DFT results

With DD-PBE0 on HSE06 geometries, we obtain for the $\mathrm{Au_{Al}}$ defect in aluminum nitride (charge +1, spin 3/2, about C3v symmetry, nucleus: N with 4 Al at 1.89 to 1.93 Å, 3.07 Å from the atom with the most spin) an isotropic hyperfine parameter A$_{iso}$ of ¹⁴N of 1.25 MHz, a ¹⁴N anisotropic hyperfine constant b (A∥ = a + 2b) of 0.46 MHz, a ¹⁴N NQCC of 0.18 MHz and a local spin population from Voronoi analysis of 0.034 electrons.